At the r2SCAN meta-GGA level, Be2Hg4Te5Se (Cm) shows a CBM effective mass of 0.08 m_e.
According to DFT (PBEsol), As3 Cd3 Ga1 In2 S3 (Cm, no. 8) has a mean atomic volume of 25.5 Å³/atom.
At the PBEsol+DMFT level, Ga2 La1 Ni4 Y1 (P-6m2, no. 187) shows a largest long-lived d-shell local moment in the paramagnetic state of 0.059 μB, a max. d-shell μ_inst of 0.996 μB and a quasi-particle mass in units of the bare band mass of 1.192.
According to MS-PBEl, TaHf2AlB8 (P6/mmm) (on the lattice of TaNb2AlB8) has a N(E) within ~0.4 eV of E_F of 0.169 states/eV per atom.
According to DFT (PBEsol), C4 Hf1 Si1 Ti6 (P-6m2, no. 187) (remark: without LO-TO splitting) has a top zone-centre optical mode of 668 cm^-1.
According to rVV10, Ta2Sn2S7Se (P3m1) (+0.75% uniaxial strain along [11-20]) has a calculated band gap E_g of 0.00 eV.
At the r2SCAN meta-GGA level, Ba1 O8 P2 Si1 (C2/m, no. 12) (uniaxially strained by -3% along [010]) shows a longest center-to-vertex distance in the Ba coordination polyhedron of 2.933 Å and a mean strain normal to the load axis of 1.231 %.
At the rev-vdW-DF2 level, SrRu2SiAs (I4mm) shows a N(E) within ~0.4 eV of E_F of 0.491 states/eV per atom.